First-principles data

Ba<sub>4</sub>BiTe<sub>2</sub>Br (space group I4/mmm); WC; volume 42 Å^3/atom